Simulation summary

MnTiTe$_4$ [P$\bar{3}$m1, no. 164], P = 1 GPa; PBEsol+SOC; density of electronic states g(E) within roughly 0.2 eV on either side of the Fermi level: 0.646 states/eV per atom; maximum site-projected spin moment: 2.963 μB; highest atom-resolved orbital moment m$_L$ in absolute value: 0.077 μB
Mg5Y [Cmmm], +1.2% shear strain between [001] and [100]; MS-PBEl; density of electronic states g(E) within roughly 0.2 eV on either side of the Fermi level: 0.565 states/eV per atom; E$_{strain}$: 0.339 meV/atom; tangential stress: 0.369 GPa
Ga$_6$AuLa [P4/mmm, no. 123], P = 15 GPa; DFT-r2SCAN; density of electronic states g(E) within roughly 0.2 eV on either side of the Fermi level: 0.235 states/eV per atom
AlSrSi [I4$_1$md, no. 109], lattice parameters set to SrGaSi values; DFT (LDA); density of electronic states g(E) within roughly 0.2 eV on either side of the Fermi level: 0.432 states/eV per atom
MoP2 [C2/m], -1.5% biaxial strain in the (001) plane; TASK; density of electronic states g(E) within roughly 0.2 eV on either side of the Fermi level: 0.177 states/eV per atom
Ga$_2$MgPdLa [F222, no. 22]; DFT-r2SCAN; density of electronic states g(E) within roughly 0.2 eV on either side of the Fermi level: 0.687 states/eV per atom
NiZn$_2$ScB [P4/mmm, no. 123]; DFT-PBEsol; density of electronic states g(E) within roughly 0.2 eV on either side of the Fermi level: 0.396 states/eV per atom; modulus of rigidity (Hill average): 33.11 GPa; isotropic Young's modulus in the Voigt–Reuss–Hill (VRH) scheme: 91.49 GPa; elastic tensor component C$_{11}$: 257.3 GPa; elastic tensor component C$_{12}$: 44.98 GPa; elastic tensor component C$_{13}$: 73.75 GPa
SnTaSe$_2$ [P$\bar{6}$m2, no. 187]; rev-vdW-DF2; density of electronic states g(E) within roughly 0.2 eV on either side of the Fermi level: 0.439 states/eV per atom; ⟨v$_F$⟩: 5.050 10⁵ m/s; modulus of rigidity (Hill average): 23.15 GPa; isotropic Young's modulus in the Voigt–Reuss–Hill (VRH) scheme: 61.86 GPa; elastic tensor component C$_{11}$: 128.5 GPa; elastic tensor component C$_{12}$: 34.81 GPa
AlFe$_2$ [I4/mcm, no. 140]; r2SCAN+rVV10; density of electronic states g(E) within roughly 0.2 eV on either side of the Fermi level: 0.404 states/eV per atom; spin polarization around the Fermi energy: -47.77 %; maximum site-projected spin moment: 2.692 μB
AlCu$_2$Ag [Ama2, no. 40]; DFT-r2SCAN; density of electronic states g(E) within roughly 0.2 eV on either side of the Fermi level: 0.295 states/eV per atom
Ru2Co [C2/c]; DFT-PBEsol; density of electronic states g(E) within roughly 0.2 eV on either side of the Fermi level: 1.075 states/eV per atom; spin polarization around the Fermi energy: -7.80 %; maximum site-projected spin moment: 0.313 μB; direction-averaged ρλ: 7.447 10⁻¹⁶ Ω m²
LaAuSi [P63/mmc]; HSE12; density of electronic states g(E) within roughly 0.2 eV on either side of the Fermi level: 0.294 states/eV per atom
NiTaAs [P6$_3$/mmc, no. 194]; DFT-PBEsol; density of electronic states g(E) within roughly 0.2 eV on either side of the Fermi level: 0.438 states/eV per atom; modulus of rigidity (Hill average): 75.00 GPa; isotropic Young's modulus in the Voigt–Reuss–Hill (VRH) scheme: 201.0 GPa; elastic tensor component C$_{11}$: 340.3 GPa; elastic tensor component C$_{12}$: 213.1 GPa; elastic tensor component C$_{13}$: 147.7 GPa
TaIr2B4 [Immm]; DFT-PBEsol; density of electronic states g(E) within roughly 0.2 eV on either side of the Fermi level: 0.183 states/eV per atom; modulus of rigidity (Hill average): 157.9 GPa; isotropic Young's modulus in the Voigt–Reuss–Hill (VRH) scheme: 409.8 GPa; ν$_H$: 0.298; polycrystalline longitudinal elastic wave velocity v$_l$: 6.041 km s⁻¹; polycrystalline transverse sound velocity: 3.242 km s⁻¹
Al$_3$Ir$_2$Fe [P4/mmm, no. 123]; DFT-r2SCAN; density of electronic states g(E) within roughly 0.2 eV on either side of the Fermi level: 0.323 states/eV per atom; maximum site-projected spin moment: 0.119 μB
PbBeSb$_2$ [I$\bar{4}$2d, no. 122], (100) plane strained biaxially by +2%, remaining dimensions unchanged; HSEsol; density of electronic states g(E) within roughly 0.2 eV on either side of the Fermi level: 0.035 states/eV per atom; E$_{strain}$: 7.910 meV/atom; average in-plane normal stress (+ tensile, − compressive): 2.147 GPa
Pb$_7$Si [R3m, no. 160]; AM05; density of electronic states g(E) within roughly 0.2 eV on either side of the Fermi level: 0.281 states/eV per atom
AlRhSr$_2$ [R3m, no. 160]; DFT-r2SCAN; density of electronic states g(E) within roughly 0.2 eV on either side of the Fermi level: 0.641 states/eV per atom; ⟨v$_F$⟩: 4.200 10⁵ m/s; direction-averaged Drude plasma frequency: 3.794 eV; free-carrier plasma energy in the ab plane: 4.137 eV; direction-averaged ρλ: 18.94 10⁻¹⁶ Ω m²; in-plane ρ$_0$ × λ (⊥ c): 16.97 10⁻¹⁶ Ω m²
BiCoS [Pmn2$_1$, no. 31]; DFT-r2SCAN; density of electronic states g(E) within roughly 0.2 eV on either side of the Fermi level: 0.284 states/eV per atom
Bi$_3$Zn$_4$Ba$_2$P [C222, no. 21], (001) in-plane biaxial strain of +1.5%; DFT-HSE06 (remark: doubtful); density of electronic states g(E) within roughly 0.2 eV on either side of the Fermi level: 0.212 states/eV per atom; E$_{strain}$: 3.576 meV/atom
PtPdSb$_2$ [P$\bar{3}$m1, no. 164]; DFT (LDA); density of electronic states g(E) within roughly 0.2 eV on either side of the Fermi level: 0.497 states/eV per atom
Al$_2$AgCuCo$_4$ [Cmmm, no. 65], (001) in-plane biaxial strain of +3%; mBEEF; density of electronic states g(E) within roughly 0.2 eV on either side of the Fermi level: 0.389 states/eV per atom; spin polarization around the Fermi energy: -10.11 %; maximum site-projected spin moment: 1.598 μB
ZrSc$_3$N$_4$ [Cmmm, no. 65]; DFT-PBEsol; density of electronic states g(E) within roughly 0.2 eV on either side of the Fermi level: 0.146 states/eV per atom
MnPt [Pm$\bar{3}$m, no. 221]; LAK (remark: not the ground state); density of electronic states g(E) within roughly 0.2 eV on either side of the Fermi level: 0.452 states/eV per atom; ⟨v$_F$⟩: 7.113 10⁵ m/s; spin polarization around the Fermi energy: -36.18 %; maximum site-projected spin moment: 4.150 μB [measured: MnPt (tetragonal, P4/mmm): ordered moment = 4.3 μB (for Mn, 290 K)]